crystal  space group  case  method  remark  result  experiment
SnCdGe$_{2}$N$_{4}$  Cm  -  GGA-PBE  doubtful: it includes the strain energy of another functional's geometry  E$_{f}$ 0.3 eV/atom  -
4H-ZnS  P63mc  -0.8% biaxial strain in the (0001) plane  rSCAN  -  calculated lowest direct band-gap energy E$_{dir}$ 2.820 eV  unstrained ZnS (4H, P63mc): band gap = 3.85 eV